DFT results

HSE06+D3(BJ) gives C$_4$H$_4$TlI$_3$N$_2$ (P-1) (pressurized to 2 GPa) a calculated band gap of 2.5 eV.
HSE06 gives Bi$_2$Ca$_4$O (I4/mmm) (ε$_{biax}$ = +3% in the (100) plane) a calculated band gap of 1.3 eV.